First-principles data

optPBE-vdW run on 2H-NbS2 [P63/mmc] finished: density of states within about 0.2 eV of the Fermi energy = 0.952 states/eV per atom, G_VRH = 20.07 GPa, aggregate Young's modulus Y (VRH) = 52.41 GPa, relative total energy (R3m phase taken as zero) = 1.77 meV atom⁻¹, νH = 0.306
PBEsol run on AlPbSb [P-3m1] finished: density of states within about 0.2 eV of the Fermi energy = 0.183 states/eV per atom
revTPSS run on BaAl2SnO6 [P4/mmm] finished: density of states within about 0.2 eV of the Fermi energy = 0.191 states/eV per atom
PBEsol run on Ni5Fe4 [I4/m] finished: density of states within about 0.2 eV of the Fermi energy = 0.968 states/eV per atom, spin polarization P close to the Fermi level = -59.67 %, maximum local spin moment = 2.573 μB
PBEsol run on Ni3CoHf2Si4 [Cm], shear strain of +0.75% between the [001] and [010] directions finished: density of states within about 0.2 eV of the Fermi energy = 0.681 states/eV per atom, ΔE vs. the undeformed cell = 0.191 meV atom⁻¹, τ = 0.620 GPa
mBEEF run on ordered Mg3In0.5Al0.5 [P4/mmm] finished: density of states within about 0.2 eV of the Fermi energy = 0.374 states/eV per atom
HSE06 run on PtNiTa5Ti [Pmm2] finished: density of states within about 0.2 eV of the Fermi energy = 0.438 states/eV per atom
HSE06 run on SnAg4Au4 [I4/mmm] finished: density of states within about 0.2 eV of the Fermi energy = 0.225 states/eV per atom
AM05+SOC run on Ni3Si [Fm-3m] finished: density of states within about 0.2 eV of the Fermi energy = 0.662 states/eV per atom
LDA run on VZrPtSe6 [P3m1] finished: density of states within about 0.2 eV of the Fermi energy = 0.388 states/eV per atom, spin polarization P close to the Fermi level = 62.26 %, maximum local spin moment = 1.254 μB
HSE06 run on V5Ru3 [P4/mmm] finished: density of states within about 0.2 eV of the Fermi energy = 0.711 states/eV per atom
v2-sregTM run on Ir3CoGe2 [P-6m2], at 8 gigapascals finished: density of states within about 0.2 eV of the Fermi energy = 0.581 states/eV per atom
BEEF-vdW run on Cu6Sn [R-3m] finished: density of states within about 0.2 eV of the Fermi energy = 0.300 states/eV per atom
OFR2 run on UAuP2 [I4/mmm] finished: density of states within about 0.2 eV of the Fermi energy = 1.108 states/eV per atom, spin polarization P close to the Fermi level = 45.37 %
PBEsol run on Mo2WSiN2 [P4mm] finished: density of states within about 0.2 eV of the Fermi energy = 0.425 states/eV per atom
PBEsol run on LiMgIr4Sn4 [Pmm2], +1.5% biaxial strain in the (001) plane, other dimensions held finished: density of states within about 0.2 eV of the Fermi energy = 0.445 states/eV per atom, mean in-plane stress σ∥ (positive = tensile) = 4.240 GPa
TM run on AlW2V3 [P4/mmm] finished: density of states within about 0.2 eV of the Fermi energy = 0.753 states/eV per atom
PBEsol run on ordered Hg0.6Cd0.4Te [R-3m], fixed Hg3Zn2Te5 cell (remark: doubtful: the k-mesh, or the interpolation on it, may be too coarse) finished: density of states within about 0.2 eV of the Fermi energy = 0.467 states/eV per atom
r²SCAN+rVV10 run on ZrNbSe4 [P2/m], +1.5% uniaxial strain along [001] finished: density of states within about 0.2 eV of the Fermi energy = 0.428 states/eV per atom, ΔE vs. the undeformed cell = 1.875 meV atom⁻¹, uniaxial stress (+ tensile, − compressive) = 1.751 GPa
PBEsol run on Mg5Pd4Pt [P4/mmm], +1.12% shear strain between [100] and [001] (remark: doubtful) finished: density of states within about 0.2 eV of the Fermi energy = 0.253 states/eV per atom
BEEF-vdW run on In5Sc3 [Cmmm] finished: density of states within about 0.2 eV of the Fermi energy = 0.623 states/eV per atom
HSE12 run on NbHfBa2O6 [Fm-3m] finished: density of states within about 0.2 eV of the Fermi energy = 0.170 states/eV per atom
PBEsol run on Co6NiGe [P-6m2], biaxially strained by +0.75% in the (0001) plane finished: density of states within about 0.2 eV of the Fermi energy = 1.138 states/eV per atom, spin polarization P close to the Fermi level = -69.75 %, maximum local spin moment = 1.478 μB, ΔE vs. the undeformed cell = 1.751 meV atom⁻¹, mean in-plane stress σ∥ (positive = tensile) = 3.320 GPa
WC run on HfMo4SiN2 [P-6m2] finished: density of states within about 0.2 eV of the Fermi energy = 0.781 states/eV per atom